Simulation summary

| compound | space group | system | theory | remark | result |
|---|---|---|---|---|---|
| freestanding ZrO<sub>2</sub> membrane with (111) faces and 5 cation layers, derived from the polar oIII polymorph (Pca2_1) | - | polar axis: c, adsorbed HCl: 3 per face, cell area: 46 Å² | one-shot HSE06 on r2SCAN+rVV10 orbitals and geometries | this method missed its lab check; it may have no barrier to the lower form; sensitive to the arrangement of H; only metastable; the k-mesh can miss a band edge | ionisation energy (from the bulk band edge, polarization's positive face) 7.83 eV; ionisation energy (from the bulk band edge, polarization's negative face) 9.84 eV |
| CsCu<sub>4</sub>Se<sub>3</sub> | P4/mmm, tetragonal | r2SCAN lattice parameters and atomic positions | HSE06 + Boltzmann transport with a constant mean free path | the same calculation in r2SCAN missed its lab check; so anisotropic that a polycrystal's value can lie far from the mean | ordinary weak-field Hall coefficient at 295 K (negative if electron-like) (field along a) 9.96 ×10⁻¹⁰ m³/C; ordinary weak-field Hall coefficient at 295 K (negative if electron-like) (field along c) 8.56 ×10⁻¹⁰ m³/C; ordinary weak-field Hall coefficient at 295 K (negative if electron-like) (averaged over directions) 9.50 ×10⁻¹⁰ m³/C |
| gaseous MoFCl⁺ | - | cation of: chlorofluoromolybdenum | ωB97M-V//ωB97X-D3(BJ) | - | ground-state spin multiplicity 4 |
| O_i at the fcc Cu asymmetric Σ75 (3 -4 0)/(2 -11 10) GB (52.2° misorientation) | - | site 1 of 96, sorted from most to least stable with an ML potential, 1.04 solute atoms nm⁻² | LAK + Landauer transport | the same calculation in r2SCAN missed its lab check on pure metals' clean boundaries; may depend on the cell's size; may not be converged | specific resistance added to the clean boundary's 0.084 fΩ m²; specific resistance 0.286 fΩ m²; mean electron reflection probability 25.0 %; Landauer conductance per area 0.8749 ×10¹⁵ S/m² |
| gas-phase reaction MoO2Br2 + Si(OH)(NH2)3 → MoO2(OSi(NH2)3)Br + HBr | - | second reactant: a molecular model of a silanol on nitride; surface modeled: silicon nitride | ωB97X-D3(BJ) | - | Mo-Br distance (reacting bond in the first reactant) 2.38 Å; Mo-Br Mayer bond order (reacting bond in the first reactant) 1.03; Hirshfeld charge on the Mo in the first reactant 0.83 e; H-O distance (reacting bond in the second reactant) 0.96 Å; H-O Mayer bond order (reacting bond in the second reactant) 0.94 |
| gas-phase ion-pair formation e⁻ + Hf(NMe2)(OMe) → Hf(NMe2)⁺ + OCH3⁻ + e⁻ | - | - | CCSD(T)//ωB97X-D3(BJ) | not checked against measurements; spin-contaminated | thermochemical threshold energy at 0 K 9.66 eV |
| gaseous Ga(OAc) | - | name: (acetato)gallium | ωB97M-V//ωB97X-D3(BJ) | more diffuse functions might bind the anion more; the ion is at best metastable | Ga 4p share of the extra electron's orbital in the relaxed anion 98 %; root-mean-square radius of the extra electron's orbital in the relaxed anion 2.7 Å |
| the gas-phase dissociation ZnEt(SMe)⁻ → Zn(SMe)⁻ + C2H5 | - | - | ωB97M-V//ωB97X-D3(BJ) | not checked against measurements | dissociation energy at 0 K 1.17 eV |
| the gas-phase reaction TiCpCl3 → TiCl3 + Cp | - | - | a collision-limit estimate on ωB97M(2)//PBE0-D3(BJ) with Lindemann falloff | not checked against measurements | log10 of an upper bound on the rate constant in s⁻¹ (300 °C, in 100 Pa of N2) -10.7 |
| aqueous reaction HF + H4O6Si4 (SMILES O1[SiH]2O[SiH]3O[SiH]1O[SiH](O2)O3) → H5FO6Si4 (SMILES O[SiH]1O[SiH]2O[SiH](F)O[SiH](O1)O2) | - | undissociated species, c = 1 mol/L, pure H2O as implicit solvent only | DLPNO-CCSD(T)/CBS//B3LYP-D4 plus ωB97M-V/SMD solvation | checked against only a few measurements; the continuum hydrates HF too weakly | Gibbs energy of reaction at 25 °C -83.3 kJ/mol |
| reaction RhCl(PF3)2* + Si* → Rh(PF3)2* + SiCl* on Si-terminated MnP-type RhSi(011) (axes b < a < c) | - | - | harmonic transition-state theory on optB88-vdW//rev-vdW-DF2 | the same calculation in rev-vdW-DF2 missed its lab check on barriers; a lower minimum lies just before the saddle | log10 of the forward rate constant in s⁻¹ (200 °C, per site at unit coverages) 8.5; log10 of the forward rate constant in s⁻¹ (300 °C, per site at unit coverages) 9.3; log10 of the forward rate constant in s⁻¹ (400 °C, per site at unit coverages) 9.8 |
| gallium-doped tetragonal ZrO<sub>2</sub> (space group P42/nmc) with Ga on 6.25% of its cation sites and compensating vacancies on 1.56% of its O sites | - | in-plane lattice fixed to the polar phase's (111) plane at -2% biaxial strain, most stable orientation of this phase, one Zr<sub>30</sub>Ga<sub>2</sub>O<sub>63</sub> special quasirandom structure | DFT (r2SCAN) | not checked against measurements; the tetragonal cell is distorted, and is tetragonal only on average | mean optical permittivity 4.92 |
| PF<sub>2</sub> adsorbed on the Si-terminated (10-11) surface of hexagonal MoSi<sub>2</sub> | - | - | rev-vdW-DF2 | the surface itself rearranges | shortest bond from adsorbate P to surface Si 2.30 Å; shortest bond from adsorbate P to surface Mo 2.38 Å; F-P bond length within the adsorbate 1.60 Å |
| Ta(NtBu)(NEt2)3 adsorbed on a free sheet of graphene | - | coverage 0.68 per nm², intact | r2SCAN+rVV10 | - | shortest nonbonded distance from adsorbate H to surface C 2.68 Å; largest change in Ta-N bond length on adsorption -0.013 Å |
| amorphous In-Ga-Zn-O (In:Ga:Zn = 3:1:2) | - | O atom (of a hydroxyl; neighbours Zn at 1.99 Å (which has 5 O), In at 2.21 Å (6 O), In at 2.45 Å (6 O); H at 0.967 Å; 0.97 Å from the defect) at interstitial H (charge +1; as a hydroxyl; nearest metals Zn at 2.5 Å, Ga at 2.5 Å, In at 2.6 Å, In at 2.8 Å and In at 2.9 Å) | r2SCAN ΔSCF | a learned potential made the glass; without the cell's charged background, about 0.2 eV higher per unit of positive charge | core-level O 1s binding-energy shift (relative to its element's mean in the defect-free film) 1.63 eV |
| bare W(110) | - | reaction MoCl5 → MoCl4* + Cl* at a full inhibitor layer of benzaldehyde (bound by benzaldehyde → C7H5O* + ½ H2; 2.0 per nm²), less one molecule per cell,, 1.48 nm² cell | rev-vdW-DF2//r2SCAN+rVV10 | not checked against measurements; its electronic state is in doubt | transition-state energy (relative to the separated reactants) -5.83 eV; activation barrier (from the adsorbed state) 0.35 eV; shift of the transition-state energy by the inhibitor (inhibited less uninhibited surface, each at its best site) 0.31 eV |
| reaction Ir(MeCp)(chd)* → Ir(cyclo[C(CH2)CHCHCHCH])(chd)* + H* on Ir(111) precovered with 7.4 O per nm² | - | 1.61 nm² cell, chd: 1,3-cyclohexadiene | optB88-vdW//rev-vdW-DF2 | the same calculation in rev-vdW-DF2 missed its lab check on clean surfaces' barriers; the barrier may be too high, as the path starts above the reactants' lowest state | energy of the transition state less that on the clean surface, both relative to the gas 0.56 eV |
| gas-phase dissociative ionization e⁻ + La(iPr-fmd)2 → La(iPr-fmd) + iPr-fmd⁺ (rearranged) + 2 e⁻ | - | iPr-fmd: N,N'-diisopropylformamidinato | PBE0-D3(BJ)//ωB97X-D3(BJ) | not checked against measurements; a ground state's spin is unsure | thermochemical threshold energy at 0 K 10.47 eV |
| bare Mo(110) surface | - | reaction C2F3O* → CF3* + CO* at a full inhibitor layer of CF3COOH (bound by CF3COOH → C2OF3* + O* + ½ H2; 3.9 per nm²), supercell area of 1.54 nm² | rev-vdW-DF2//r2SCAN+rVV10 | r2SCAN+rVV10 missed its lab check on layers' densities and losses | activation barrier 1.80 eV |
| charge-compensated Al/Si co-doped polar orthorhombic ZrO<sub>2</sub> (Pca2_1) with Al on 12.5% and Si on 6.25% of cation sites and vacancies on 3.12% of O sites | - | zero external stress, random alloy modelled by one Zr<sub>26</sub>Al<sub>4</sub>Si<sub>2</sub>O<sub>62</sub> SQS | DFT (r2SCAN) | not checked against measurements; the polar phase is strongly distorted | mean optical permittivity 4.65 |
| second transition state in the aqueous oxidation of the Si-Si bond of SiH2(OH)-SiH2CH3 (a cluster model of carbon-doped silicon) by HO2⁻ | - | 3 further explicit waters, etchant at 1 mol/L, multistep oxidation; at this point: Si-O forms, Si-Si breaks, O-O breaks and H transfer | ωB97M-V/SMD//B3LYP-D4 | - | Si-Si Wiberg bond order (bond to the leaving group) 0.73; intrinsic atomic orbital charge on the central Si 0.99 e; intrinsic atomic orbital charge on the leaving Si 0.54 e |
| amorphous In-Ga-Zn oxide (In:Ga:Zn = 1:3:2) | - | O atom (neighbours Ga at 1.85 Å (which has 4 O), Ga at 1.99 Å (4 O), Zn at 1.99 Å (4 O), In at 2.37 Å (5 O); 2.45 Å from the defect) at an O vacancy (charge 0; the missing O was bonded to 2 In and 1 Ga; nearest metals In at 1.6 Å, Ga at 1.9 Å, In at 2.0 Å, Ga at 3.2 Å and Ga at 3.2 Å) | LAK ΔSCF on r2SCAN geometries | not checked against measurements; a learned potential made the glass | core-level O 1s binding-energy shift (relative to its element's mean in the defect-free film) 0.28 eV |
| a-InGaO (In:Ga = 1:2) | - | Ga atom (bonded to 4 O; 3.05 Å from the defect) at interstitial H (charge -1; as a hydroxyl; nearest metals Ga at 2.3 Å, Ga at 2.6 Å, Ga at 2.7 Å, In at 2.8 Å and Ga at 3.1 Å) | DFT (r2SCAN) | not checked against measurements; a learned potential made the glass; metals trap two of the electrons, and in HSE06 such forms are almost never as stable as charge +1; includes a lasting rearrangement of the glass; without the cell's charged background, about 0.2 eV higher per unit of positive charge; with the core hole its sign may differ | initial-state Ga 1s binding-energy shift (relative to its element's mean in the defect-free film) 0.22 eV; initial-state Ga 1s binding-energy shift (relative to the same atom without the defect) 0.20 eV |
| near-interface In_Hf in an a-HfO<sub>2</sub>/a-InGaZn<sub>4</sub>O<sub>7</sub> stack | - | 5.8 Å into the amorphous HfO2 from interface 1, at a site bonded to 7 O, Fermi level at the VBM of amorphous InGaZn4O7, against tetragonal In and hcp Hf | HISS | one site in one model; a hybrid's energy for a metal is a doubtful reference; not checked against measurements | formation energy (charge -1) 9.50 eV |
| V_O–2F complex near the interface of a-HfO<sub>2</sub> on a-InGa<sub>3</sub>Zn<sub>2</sub>O<sub>8</sub> | - | within non-crystalline HfO<sub>2</sub>, 0.1 Å from interface no. 2 | HISS | one site in one model; the defect moves or rebonds away from this site; a lower structure may be missing; includes a wider rearrangement of the stack; not checked against measurements | binding energy (positive if bound) relative to 2 free F atoms (charge +2 before and after) 5.14 eV; binding energy (positive if bound) relative to 2 free F atoms (Fermi level at the VBM of amorphous InGa3Zn2O8) 5.14 eV |
| gaseous Bi(SiH3)⁻ | - | doublet, anion of: (silyl)bismuth | ωB97X-D3(BJ) | - | Bi-Si distance 2.568 Å |
| Zr-alloyed RP Sr<sub>3</sub>Ti<sub>2</sub>O<sub>7</sub> (1 Ti → Zr per 2 f.u.) | - | stress-free, space group C2, the ideal Ruddlesden-Popper cell's axes a ≤ b | DFT (PBEsol) | not checked against measurements; its symmetry isn't settled | lattice constant a 3.920 Å; lattice constant b 3.920 Å; lattice constant c 20.577 Å; volume per formula unit 158.11 Å³; mean bond angle at the anions that join octahedra 170.8 degrees |
| amorphous In-Ga-Zn oxide (In:Ga:Zn = 3:2:1) | - | O atom (bonded to 3 In; 2.87 Å from the defect) at an O vacancy (charge 0; the missing O was bonded to 2 In and 1 Ga; nearest metals In at 1.7 Å, In at 1.8 Å, Ga at 2.4 Å, In at 3.0 Å and Ga at 3.4 Å) | LAK on r2SCAN geometries | such values missed their lab check; a learned potential made the glass | quadrupole coupling C_Q of ¹⁷O 4.24 MHz |
| reaction Si2H6* → 2 SiH3* on Si-terminated ZrSi2(021) (axes c < a < b) | - | - | rev-vdW-DF2 | DFT didn't follow the whole path | Si-Si distance in the transition state (breaking bond) 2.37 Å; magnitude of the transition state's imaginary frequency (rigid slab) 33 cm-1; net Bader charge on the adsorbate in the transition state -0.12 e; zero-point correction to the forward barrier -0.02 eV |
| CH3Cl adsorbed on Al/Ir-terminated IrAl(110) | - | - | optB88-vdW//rev-vdW-DF2 | the same calculation in rev-vdW-DF2 missed its lab check | adsorption energy (negative if bound) -0.43 eV; formation energy (against CH4(g), HCl(g) and H2(g)) 0.40 eV |
| tungstenite (S<sub>2</sub>W) | P6<sub>3</sub>/mmc, hexagonal | Ce atom occupying a W lattice site | DD-RSH-CAM | less sure for a partly filled d or f shell; not checked against measurements | transition level above valence band (-1/-2) 0.75 eV; transition level below conduction band (-1/-2) 0.87 eV |
| amorphous HfO<sub>2</sub> surface bearing 6.7 OH groups per nm² | - | reaction O-H* + HfCl4 → O-HfCl3* + HCl at a full inhibitor layer of ethanethiol (bound by EtSH + OH* → C2H5S* + H2O; 3.3 per nm²), 1.19 nm² periodic slab, gas held at 10 Pa | transition-state theory on optB88-vdW//r2SCAN+rVV10 | not checked against measurements; from a constrained structure, not a true saddle; one patch of a glass that a learned potential made; with estimated vibrations | Arrhenius activation energy of the reaction from the adsorbed state (250 °C) 0.59 eV; log10 of the rate constant of the reaction from the adsorbed state in s⁻¹ (250 °C) 7.4; log10 of the reaction probability per collision (250 °C) 0.0 |